Simulation summary

| Formula | Space group | System | Method | Result |
|---|---|---|---|---|
| YCo2In | Pmma | - | PBEsol+DMFT | max. long-lived d moment (PM state) 0.914 Bohr magnetons; max. d-shell μ_inst 1.630 Bohr magnetons; mass enhancement m*/m 2.427 |
| Li₂Ti₃TaO₈ | P4₃32 | - | PBEsol+DMFT | max. long-lived d moment (PM state) 0.368 Bohr magnetons; max. d-shell μ_inst 1.321 Bohr magnetons; mass enhancement m*/m 1.563 |
| YMn₂B₂ | I4/mmm | - | PBEsol+DMFT | max. long-lived d moment (PM state) 0.857 Bohr magnetons; max. d-shell μ_inst 2.084 Bohr magnetons; mass enhancement m*/m 2.128 |
| ScMnPb | P4/nmm | in the ScMnGe lattice | PBEsol+DMFT | max. long-lived d moment (PM state) 2.300 Bohr magnetons; max. d-shell μ_inst 2.829 Bohr magnetons |
| Mn₄N | Pm3̄m | - | PBEsol+DMFT | max. long-lived d moment (PM state) 3.010 Bohr magnetons; max. d-shell μ_inst 3.364 Bohr magnetons |
| VPd₄Au₃ | Fmmm | (001)-plane biaxial strain: -3% | PBEsol+DMFT | max. long-lived d moment (PM state) 2.084 Bohr magnetons; max. d-shell μ_inst 2.627 Bohr magnetons |
| ZrNbCrC | P6̄m2 | - | PBEsol+DMFT | max. long-lived d moment (PM state) 0.719 Bohr magnetons; max. d-shell μ_inst 2.105 Bohr magnetons; mass enhancement m*/m 1.366 |
| Hf₃Mn₂Ag | P4/mmm | - | PBEsol+DMFT | max. long-lived d moment (PM state) 0.320 Bohr magnetons; max. d-shell μ_inst 1.811 Bohr magnetons; mass enhancement m*/m 1.264 |
| Co₅PtCu | I4mm | - | PBEsol+DMFT | max. long-lived d moment (PM state) 1.160 Bohr magnetons; max. d-shell μ_inst 1.708 Bohr magnetons; mass enhancement m*/m 2.718 |
| NaMnPO5 | P-1 | - | PBEsol+DMFT | max. long-lived d moment (PM state) 2.882 Bohr magnetons; max. d-shell μ_inst 3.081 Bohr magnetons |
| Fe₃Pt₁₂Al | P4/mmm | (001)-plane biaxial strain: +2.25% | PBEsol+DMFT | max. long-lived d moment (PM state) 2.898 Bohr magnetons; max. d-shell μ_inst 3.035 Bohr magnetons |
| MnIr₅ | Cmmm | - | PBEsol+DMFT | max. long-lived d moment (PM state) 1.693 Bohr magnetons; max. d-shell μ_inst 2.605 Bohr magnetons; mass enhancement m*/m 1.976 |